With r2SCAN+rVV10, we obtain for the reaction O-H* + ZnEt2 → O-ZnEt* + C2H6 (first ligand exchange) on α-cristobalite SiO<sub>2</sub>(101) with 2.4 OSiMe3 and 2.4 OH per nm² (simulation cell of area 1.63 nm²) a final-state Zn–O bond length (new bond) of 1.80 Å.